Simulation summary

Crystal & Symmetry & System & Theory & Result \\
\hline
FrCdI3 & C2/m & - & PET-MAD-S 1.6 (machine-learned potential) & mean atomic volume 48.2 Å³/atom \\
cesium rubidium gold arsenide (CsRb2Au3As2) & #166 & neutral cesium antisite on the rubidium site (CsRb), 32-atom cell & HSE06 hybrid DFT & computed largest eigenvalue gap in the neighborhood of the Fermi level 1.767 eV; computed electronic gap between occupied and empty levels 1.767 eV \\